Simulation summary

HSE06-D3(BJ)//r2SCAN+rVV10 predicts that tricarbonyl(2,3-dimethylbutadiene)ruthenium adsorbed on a full inhibitor layer of trimethoxy(propyl)silane (bound by Si(nPr)(OMe)3 + H* → SiC5H13O2* + CH4O; 2.8 per nm²) on amorphous SiO2 film surface with an areal OH density of 4.1/nm² (surface cell area 1.45 nm²) (remark: not checked against measurements; one patch of a glass that a learned potential made; the slab has a lower form) has an E_ads of the molecule (negative = bound) of -0.61 eV.